At the HSE06 on r2SCAN geometries level, an H atom (neighbours Zn at 2.05 Å (which has 3 O); nearest O at 2.64 and 2.89 Å; H at 0.764 Å) at an O vacancy holding two H (charge +1; as H2; the missing O was bonded to 2 Ga and 2 Zn; nearest metals Ga at 1.9 Å, Zn at 2.4 Å, Zn at 3.0 Å, Zn at 3.0 Å and Ga at 3.1 Å) in a-GaZnO (Ga:Zn = 1:1) (remark: a learned potential made the glass; this form is never the stable one in HSE06) shows an atomic s spin population ρ_s in the PAW sphere of -0.003 electrons.
At the LAK on r2SCAN geometries level, a Zn atom (neighbours O at 1.92, 1.97 and 1.98 Å; nearest metal Ga at 2.86 Å; 1.73 Å from the defect) at an O vacancy (charge +1; the missing O was bonded to 2 Ga and 2 Zn; nearest metals Zn at 1.7 Å, Ga at 1.8 Å, Ga at 2.2 Å, Zn at 2.9 Å and Ga at 3.6 Å) in a-GaZnO (Ga:Zn = 1:2) (remark: a learned potential made the glass; this form is never the stable one in HSE06) shows an atomic s spin population ρ_s in the PAW sphere of 0.025 electrons, a p-projected spin density integrated over the atomic PAW sphere of 0.034 electrons and a d-orbital spin population in the atom's PAW sphere of 0.017 electrons.
According to HSE06 on r2SCAN geometries, an In atom (neighbours O at 2.04, 2.21, 2.23, 2.30 and 2.35 Å; H at 1.93 Å; nearest metal Ga at 3.00 Å; 1.93 Å from the defect) at an O vacancy holding one H (charge 0; as H on metal; the missing O was bonded to 3 In and 1 Ga; nearest metals Ga at 1.8 Å, In at 2.4 Å, In at 2.5 Å, In at 2.6 Å and Ga at 3.4 Å) in amorphous 2:1:2 indium-gallium-zinc oxide (remark: a learned potential made the glass; it may ionize in a larger cell; this form is never the stable one in HSE06) has an atomic s spin population ρ_s in the PAW sphere of 0.003 electrons, a p-projected spin density integrated over the atomic PAW sphere of 0.006 electrons and a d-orbital spin population in the atom's PAW sphere of 0.002 electrons.
At the r2SCAN level, an In atom (neighbours O at 2.12, 2.14, 2.16, 2.18, 2.26 and 2.42 Å; nearest metal In at 3.16 Å; 4.45 Å from the defect) at an O vacancy (charge +1; the missing O was bonded to 1 In, 1 Ga and 1 Zn; nearest metals In at 1.8 Å, Zn at 2.1 Å, Ga at 2.8 Å, In at 3.0 Å and Ga at 3.3 Å) in low-density amorphous InGaZnO4 (5.24 g/cm³) (remark: a learned potential made the glass; this form is never the stable one in HSE06) shows an atomic s spin population ρ_s in the PAW sphere of 0.003 electrons, a p-projected spin density integrated over the atomic PAW sphere of 0.000 electrons and a d-orbital spin population in the atom's PAW sphere of 0.000 electrons.
At the r2SCAN level, an H atom (neighbours In at 1.80 Å (which has 4 O), In at 2.22 Å (5 O); nearest O at 2.63 and 2.67 Å) at an O vacancy holding one H (charge 0; as H on metal; the missing O was bonded to 3 In and 1 Ga; nearest metals In at 2.2 Å, Ga at 2.5 Å, In at 2.7 Å, In at 2.9 Å and Zn at 3.4 Å) in amorphous In-Ga-Zn oxide (In:Ga:Zn = 5:1:6) (remark: a learned potential made the glass; it may ionize in a larger cell; this form is never the stable one in HSE06) shows an atomic s spin population ρ_s in the PAW sphere of 0.003 electrons.
At the HSE06 on r2SCAN geometries level, an H atom (neighbours Zn at 1.67 Å (which has 2 O), Zn at 1.77 Å (4 O); nearest O at 2.30 and 2.66 Å) at an O vacancy holding two H (charge +1; as two H on metals; the missing O was bonded to 4 Zn; nearest metals Zn at 1.7 Å, Zn at 2.0 Å, Zn at 2.5 Å, Zn at 3.2 Å and Zn at 3.5 Å) in a-InZnO (In:Zn = 1:3) (remark: a learned potential made the glass; the structure isn't a minimum in HSE06; this form is never the stable one in HSE06) shows an atomic s spin population ρ_s in the PAW sphere of 0.137 electrons.
At the LAK on r2SCAN geometries level, an In atom (neighbours O at 2.07, 2.10, 2.15, 2.16 and 2.17 Å; nearest metal Zn at 2.97 Å; 5.2 Å from the defect) at an O vacancy (charge +1; the missing O was bonded to 2 In and 2 Zn; nearest metals Zn at 2.0 Å, Zn at 2.0 Å, In at 2.5 Å, In at 2.7 Å and Zn at 2.8 Å) in amorphous 5:1:3 indium-gallium-zinc oxide (remark: a learned potential made the glass; it may ionize in a larger cell; this form is never the stable one in HSE06) shows an atomic s spin population ρ_s in the PAW sphere of 0.003 electrons, a p-projected spin density integrated over the atomic PAW sphere of 0.002 electrons and a d-orbital spin population in the atom's PAW sphere of 0.000 electrons.
According to LAK on r2SCAN geometries, a Zn atom (neighbours O at 1.90, 2.00, 2.01, 2.10 and 2.49 Å; nearest metal Zn at 2.77 Å; 4.0 Å from the defect) at an O vacancy (charge +1; the missing O was bonded to 2 Ga and 1 Zn; nearest metals Ga at 1.6 Å, Zn at 1.8 Å, Ga at 2.0 Å, Ga at 3.3 Å and Ga at 3.4 Å) in amorphous 1:1:4 indium-gallium-zinc oxide (remark: a learned potential made the glass; it may ionize in a larger cell; this form is never the stable one in HSE06) has an atomic s spin population ρ_s in the PAW sphere of 0.005 electrons, a p-projected spin density integrated over the atomic PAW sphere of 0.003 electrons and a d-orbital spin population in the atom's PAW sphere of 0.000 electrons.
At the HSE06 on r2SCAN geometries level, an H atom (neighbours Zn at 1.68 Å (which has 3 O), In at 1.88 Å (5 O); nearest O at 2.73 and 2.77 Å) at an O vacancy holding one H (charge 0; as H on metal; the missing O was bonded to 3 In and 1 Zn; nearest metals Zn at 1.9 Å, In at 2.2 Å, In at 2.8 Å, In at 3.4 Å and Zn at 3.8 Å) in amorphous 1:1:2 indium-gallium-zinc oxide (remark: a learned potential made the glass; this form is never the stable one in HSE06) shows an atomic s spin population ρ_s in the PAW sphere of 0.003 electrons.
At the r2SCAN level, an H atom (neighbours Ga at 2.18 Å (which has 4 O); nearest O at 2.46 and 2.51 Å) with the most spin in its sphere at interstitial H (charge 0; as H on metal; nearest metals Ga at 2.2 Å, Ga at 2.9 Å, In at 3.1 Å, Ga at 3.3 Å and Ga at 3.3 Å) in a-InGaO (In:Ga = 1:5) (remark: a learned potential made the glass; the structure isn't a minimum in HSE06; this form is never the stable one in HSE06) shows an atomic s spin population ρ_s in the PAW sphere of 0.348 electrons.
According to LAK on r2SCAN geometries, a Ga atom (neighbours O at 1.83, 1.84 and 1.86 Å; nearest metal Zn at 2.81 Å; 1.77 Å from the defect) with the most spin in its sphere at an O vacancy (charge +1; the missing O was bonded to 2 Ga and 1 Zn; nearest metals Zn at 1.8 Å, Ga at 1.8 Å, Ga at 2.3 Å, Zn at 3.5 Å and In at 3.6 Å) in amorphous 1:4:1 indium-gallium-zinc oxide (remark: a learned potential made the glass; this form is never the stable one in HSE06) has an atomic s spin population ρ_s in the PAW sphere of 0.095 electrons, a p-projected spin density integrated over the atomic PAW sphere of 0.106 electrons and a d-orbital spin population in the atom's PAW sphere of 0.010 electrons.
At the r2SCAN level, an In atom (neighbours O at 2.04, 2.16, 2.16 and 2.17 Å; nearest metal Ga at 3.41 Å; 2.03 Å from the defect) at an O vacancy (charge +1; the missing O was bonded to 3 In; nearest metals In at 2.0 Å, In at 2.0 Å, In at 2.4 Å, Ga at 3.2 Å and In at 3.5 Å) in amorphous In-Ga oxide (In:Ga = 1:1) (remark: a learned potential made the glass; this form is never the stable one in HSE06) shows an atomic s spin population ρ_s in the PAW sphere of 0.046 electrons, a p-projected spin density integrated over the atomic PAW sphere of 0.025 electrons and a d-orbital spin population in the atom's PAW sphere of 0.006 electrons.